Simulation summary

Within a collision-limit estimate on PBE0-D3(BJ), the gas-phase reaction Ta(NtBu)(NH2)3 → Ta(NtBu)(NH2)2 + NH2 (remark: not checked against measurements) is found to have an upper bound on log10(k∞/s⁻¹) at 200 °C of -27.1, an upper bound on log10(k∞/s⁻¹) at 300 °C of -19.1 and an upper bound on log10(k∞/s⁻¹) at 400 °C of -13.5.